Computed values

[hybrid DFT (HSE06)] monoclinic HfO2, (Ba_Hf–W_Hf) defect complex, charge +1, spin 1/2, about C1 symmetry, nucleus: O with 3 Hf at 2.01 to 2.88 Å, 1 O at 2.03 Å and 1 Ba at 2.45 Å, 2.03 Å from the atom with the most spin (remark: a lower, rearranged state exists): smallest-magnitude principal value of the ¹⁷O hyperfine tensor = 2.61 MHz, intermediate-magnitude principal value of the ¹⁷O hyperfine tensor = 4.23 MHz, oxygen-17 hyperfine interaction tensor eigenvalue farthest from zero = -207 MHz, core-polarization contribution to the ¹⁷O isotropic hyperfine coupling constant = 60.4 MHz
[hybrid DFT (HSE06)] baddeleyite (ZrO2), (Cl_O–F_O) defect complex, charge +1, spin 1/2, on the O site with 3 Zr at a mean 2.09 Å and the O site with 3 Zr at a mean 2.09 Å, about C1 symmetry, nucleus: O with 4 Zr at 2.11 to 2.29 Å, 2.11 Å from the atom with the most spin: smallest-magnitude principal value of the ¹⁷O hyperfine tensor = 7.66 MHz, intermediate-magnitude principal value of the ¹⁷O hyperfine tensor = 10.5 MHz, oxygen-17 hyperfine interaction tensor eigenvalue farthest from zero = -14.3 MHz, core-polarization contribution to the ¹⁷O isotropic hyperfine coupling constant = 3.84 MHz
[hybrid DFT (HSE06)] α-Al2O3 [R-3c], (Y_Al–H_i) defect complex, charge 0, spin 1/2, about C1 symmetry, nucleus: O with 3 Al at 1.87 to 1.94 Å, 1 H at 2.03 Å and 1 Y at 2.29 Å, 2.03 Å from the atom with the most spin (remark: this charge is never the stable one): smallest-magnitude principal value of the ¹⁷O hyperfine tensor = -35.1 MHz, intermediate-magnitude principal value of the ¹⁷O hyperfine tensor = -35.2 MHz, oxygen-17 hyperfine interaction tensor eigenvalue farthest from zero = -70.9 MHz, core-polarization contribution to the ¹⁷O isotropic hyperfine coupling constant = 9.04 MHz